Calculated properties

Within r2SCAN, TaTiMoP<sub>3</sub> (#156) is found to have a density of states within about 0.2 eV of the Fermi energy of 0.351 states/eV per atom. Within rSCAN, HfTiN (#31) (+1.6% uniaxial deformation along [010]) is found to have a density of states within about 0.2 eV of the Fermi energy of 0.435 states/eV per atom. CuIn<sub>2</sub>GeO<sub>6</sub> (#187) (-3% isotropic strain within the (11-20) plane) was studied in PBEsol+D3(BJ), where its density of states within about 0.2 eV of the Fermi energy equals 0.153 states/eV per atom. γ-Nb4N3 (I4/mmm) (+2% biaxial strain in the (001) plane) was studied in AM05, where its density of states within about 0.2 eV of the Fermi energy equals 0.417 states/eV per atom. Si<sub>4</sub>C (#8) (+1% isotropic strain within the (0001) plane) was studied in r2SCAN+D3(BJ), where its density of states within about 0.2 eV of the Fermi energy equals 0.079 states/eV per atom. Within LDA, TiMoTe<sub>4</sub> (#187) (+3% isotropic strain within the (0001) plane) is found to have a density of states within about 0.2 eV of the Fermi energy of 0.349 states/eV per atom. Within WC, Co<sub>3</sub>NiSi<sub>4</sub> (#146) is found to have a density of states within about 0.2 eV of the Fermi energy of 0.391 states/eV per atom. W<sub>7</sub>Nb (#115) (+0.8% uniaxial deformation along [100]) was studied in PBEsol (remark: doubtful), where its density of states within about 0.2 eV of the Fermi energy equals 0.445 states/eV per atom. TiFeCoNi (#99) (fixed TiFeCoPt cell) was studied in PBE, where its density of states within about 0.2 eV of the Fermi energy equals 0.932 states/eV per atom, its mean Fermi speed equals 1.933 10⁵ m/s, its spin polarisation in the vicinity of the Fermi level equals -64.75 % and its largest local magnetic moment (spin contribution) equals 2.375 Bohr magnetons. Within rev-vdW-DF2, Ge<sub>2</sub>Ga<sub>2</sub>Te<sub>5</sub> (#164) is found to have a density of states within about 0.2 eV of the Fermi energy of 0.392 states/eV per atom. Within rSCAN, Sn<sub>2</sub>GePb (#156) is found to have a density of states within about 0.2 eV of the Fermi energy of 0.103 states/eV per atom. Within r2SCAN, MnFeCo<sub>6</sub> (#123) (-2.4% uniaxial deformation along [110]) is found to have a density of states within about 0.2 eV of the Fermi energy of 0.724 states/eV per atom, a spin polarisation in the vicinity of the Fermi level of -28.10 % and a largest local magnetic moment (spin contribution) of 2.838 Bohr magnetons. Within WC, ZrMoN<sub>2</sub> (#166) (at 10 GPa) is found to have a density of states within about 0.2 eV of the Fermi energy of 0.508 states/eV per atom and a mean Fermi speed of 5.052 10⁵ m/s. Within AM05, NbPtS<sub>4</sub> (#10) is found to have a density of states within about 0.2 eV of the Fermi energy of 0.605 states/eV per atom. Ta<sub>3</sub>W<sub>2</sub>Pt<sub>5</sub> (#123) ((001) in-plane biaxial strain of -2.25%, no out-of-plane cell relaxation) was studied in PBE, where its density of states within about 0.2 eV of the Fermi energy equals 0.668 states/eV per atom, its E<sub>strain</sub> equals 32.69 meV/atom and its mean in-plane stress (negative in compression) equals -15.48 GPa. Within PBEsol, SrPdZnGe<sub>2</sub> (#119) (+1.5% uniaxial deformation along [100]) is found to have a density of states within about 0.2 eV of the Fermi energy of 0.327 states/eV per atom, an E<sub>strain</sub> of 1.662 meV/atom and a uniaxial stress (+ tensile, − compressive) of 1.803 GPa.